B3LYP-D4/C-PCM with no outer waters predicts that [Cu(C2H4N4)(OH)] in water (linear, singlet, ligand bound by 1 ring N, protonated at ring N; ligand, in any protonation state: 3-amino-1,2,4-triazole) has a highest harmonic vibrational frequency of 3800 cm^-1. B3LYP-D4/C-PCM with no outer waters predicts that aqueous-phase [Co(C2H7O7P2)(H2O)4]+ (octahedral, quartet, ligand bound by 2 phosphoryl O, protonated at alcohol O and phosphoryl O ×3; ligand, in any protonation state: 1-hydroxyethane-1,1-diphosphonate) has a highest harmonic vibrational frequency of 3824 cm^-1. B3LYP-D4/C-PCM with no outer waters predicts that [TiO(CH4N2O)(OH)2(H2O)2] in water (distorted octahedral, singlet, ligand bound by 1 carbonyl O; ligand, in any protonation state: urea) has a highest harmonic vibrational frequency of 3844 cm^-1. B3LYP-D4/C-PCM with no outer waters predicts that the aqueous species WO2Cl2(OH)(H2O)⁻ (geometry: distorted octahedral, multiplicity: 1) has a highest harmonic vibrational frequency of 3805 cm^-1. B3LYP-D4/C-PCM with no outer waters predicts that the aqueous species Si(C6H4O2)(OH)3⁻ (trigonal bipyramidal, singlet, ligand bound by 2 phenolic O; ligand, in any protonation state: catecholate) has a highest harmonic vibrational frequency of 3839 cm^-1. B3LYP-D4/C-PCM with no outer waters predicts that the aqueous species Co(C6H4O2)(OH)(H2O)⁻ (distorted tetrahedral, quartet, ligand bound by 2 phenolic O; ligand, in any protonation state: catecholate) has a highest harmonic vibrational frequency of 3820 cm^-1. B3LYP-D4/C-PCM with no outer waters predicts that [Cr(NH3)4(OH)(H2O)]2+ (solvent: water) (six-coordinate octahedral, total spin 3/2) has a highest harmonic vibrational frequency of 3805 cm^-1. B3LYP-D4/C-PCM with no outer waters predicts that [Cr(C2H8N2)(H2O)4]³⁺(aq) (octahedral, quartet, ligand bound by 2 amine N; ligand, in any protonation state: ethylenediamine) has a highest harmonic vibrational frequency of 3792 cm^-1. B3LYP-D4/C-PCM with no outer waters predicts that CH3S⁻ dissolved in water (singlet; ligand, in any protonation state: methanethiolate) has a highest harmonic vibrational frequency of 3065 cm^-1. B3LYP-D4/C-PCM with no outer waters predicts that aqueous [NiCl(OH)(H2O)4] (octahedral, triplet) has a highest harmonic vibrational frequency of 3822 cm^-1. B3LYP-D4/C-PCM with no outer waters predicts that aqueous-phase [Sc(HO2)2(H2O)4]+ (distorted dodecahedral, singlet, ligand bound by 2 O and 2 OH, protonated at coordinated O ×2; ligand, in any protonation state: peroxide) has a highest harmonic vibrational frequency of 3836 cm^-1. B3LYP-D4/C-PCM with no outer waters gives the aqueous species Pt(OH)3(H2O)⁻ (square planar, S = 0) a highest harmonic vibrational frequency of 3787 cm^-1. B3LYP-D4/C-PCM with no outer waters gives [YF5(H2O)]2− in water (six-coordinate octahedral, total spin 0) a highest harmonic vibrational frequency of 3838 cm^-1. B3LYP-D4/C-PCM with no outer waters predicts that [RhCl5(H2O)]2− in water (six-coordinate octahedral, total spin 0) has a highest harmonic vibrational frequency of 3746 cm^-1. B3LYP-D4/C-PCM with no outer waters predicts that [Al(C5HF6O2)(H2O)4]2+ (solvent: water) (octahedral, singlet, ligand bound by 2 carbonyl O; ligand, in any protonation state: hexafluoroacetylacetonate) has a highest harmonic vibrational frequency of 3800 cm^-1. B3LYP-D4/C-PCM with no outer waters gives aqueous-phase [ScCl2(H2O)5]+ (heptacoordinate PBP geometry, S = 0) a highest harmonic vibrational frequency of 3837 cm^-1. B3LYP-D4/C-PCM with no outer waters gives aqueous-phase [Zn(NH2OH)(OH)(H2O)4]+ (octahedral, singlet, ligand bound by 1 amine N, protonated at O on N; ligand, in any protonation state: hydroxylamine) a highest harmonic vibrational frequency of 3829 cm^-1. B3LYP-D4/C-PCM with no outer waters predicts that [Ta(SO3)(OH)3(H2O)] in water (distorted octahedral, singlet, ligand bound by 2 O; ligand, in any protonation state: sulfite) has a highest harmonic vibrational frequency of 3810 cm^-1. B3LYP-D4/C-PCM with no outer waters gives [Ta(O2)2(OH)3]2− in water (distorted pentagonal bipyramidal, singlet, ligand bound by 4 O; ligand, in any protonation state: peroxide) a highest harmonic vibrational frequency of 3831 cm^-1. B3LYP-D4/C-PCM with no outer waters gives [MoO3(C2H4O2)]2− in water (distorted trigonal bipyramidal, singlet, ligand bound by 2 alcohol O; ligand, in any protonation state: ethylene glycol) a highest harmonic vibrational frequency of 3026 cm^-1. B3LYP-D4/C-PCM with no outer waters predicts that aqueous [CrCl2(OH)3(H2O)]²⁻ (octahedral, quartet) has a highest harmonic vibrational frequency of 3793 cm^-1. B3LYP-D4/C-PCM with no outer waters gives [Au(C2H5NO2)(OH)(H2O)2]2+ (solvent: water) (square planar, singlet, ligand bound by 1 amine N, protonated at carboxyl O; ligand, in any protonation state: glycinate) a highest harmonic vibrational frequency of 3736 cm^-1. B3LYP-D4/C-PCM with no outer waters predicts that [SnF3(OH)(H2O)2] in water (six-coordinate octahedral, total spin 0) has a highest harmonic vibrational frequency of 3781 cm^-1. B3LYP-D4/C-PCM with no outer waters gives [Ga(C2H3O3)(H2O)4]2+ (solvent: water) (octahedral, singlet, ligand bound by 1 alcohol OH and 1 carboxyl O, protonated at coordinated alcohol O; ligand, in any protonation state: glycolate) a highest harmonic vibrational frequency of 3788 cm^-1. B3LYP-D4/C-PCM with no outer waters predicts that aqueous [Zr(OH)(H2O)6]³⁺ (pentagonal bipyramidal, singlet) has a highest harmonic vibrational frequency of 3849 cm^-1. B3LYP-D4/C-PCM with no outer waters predicts that aqueous [TiO(H2P2O7)(H2O)3] (distorted octahedral, singlet, ligand bound by 2 phosphoryl O, protonated at phosphoryl O ×2; ligand, in any protonation state: pyrophosphate) has a highest harmonic vibrational frequency of 3821 cm^-1. B3LYP-D4/C-PCM with no outer waters predicts that [MnCl4]2− in water (tetrahedral, sextet) has a highest harmonic vibrational frequency of 261 cm^-1. B3LYP-D4/C-PCM with no outer waters gives aqueous [Pd(C6H4N3)(H2O)3]⁺ (square planar, singlet, ligand bound by 1 ring N; ligand, in any protonation state: benzotriazole) a highest harmonic vibrational frequency of 3788 cm^-1. B3LYP-D4/C-PCM with no outer waters predicts that aqueous-phase [MoCl(OH)(H2O)4]+ (six-coordinate octahedral, total spin 3/2) has a highest harmonic vibrational frequency of 3806 cm^-1. B3LYP-D4/C-PCM with no outer waters predicts that aqueous [Ti(NH2O)(OH)3(H2O)] (roughly octahedral, singlet, ligand bound by 1 O on N and 1 amine N; ligand, in any protonation state: hydroxylamine) has a highest harmonic vibrational frequency of 3842 cm^-1. B3LYP-D4/C-PCM with no outer waters predicts that aqueous [Co(C6H4O2)(H2O)4] (octahedral, quartet, ligand bound by 2 phenolic O; ligand, in any protonation state: catecholate) has a highest harmonic vibrational frequency of 3836 cm^-1. B3LYP-D4/C-PCM with no outer waters gives the aqueous species RuO2F3(H2O)⁻ (distorted octahedral, triplet) a highest harmonic vibrational frequency of 3818 cm^-1.